compound, symmetry, theory, remark, excess enthalpy over a mechanical mixture of R3 Li2BiNbO6 and R3 K2BiNbO6 [meV atom⁻¹]
NbBiLiKO6, R3, DFT-PBE, doubtful: the cell and its end members may not have kept one structure, 59.70